DFT results

formula  space group  case  method  result
SrMgF$_4$  Cmc2$_1$, orthorhombic  point defect $\mathrm{H_{i}}$  DFT-HSE06  trap level E$_t$ − E$_v$ (+1/-1) 6.39 eV; trap depth E$_c$ − E$_t$ (+1/-1) 2.74 eV
MgCrO4  Cmcm  interstitial O  r2SCAN with HSE06 band edges  trap level E$_t$ − E$_v$ (+1/0) 1.21 eV; trap depth E$_c$ − E$_t$ (+1/0) 2.58 eV